Calculated properties

| Crystal | Method | Formation energy [eV atom⁻¹] |
|---|---|---|
| cubic Laves phase YNi2 | r2SCAN | -0.37 |